Simulation summary

## Mn2Hf2CSi2 (space group I4/mmm), no spin
AM05 results
electronic density of states near the Fermi level (within about 0.4 eV): 0.862 states/eV per atom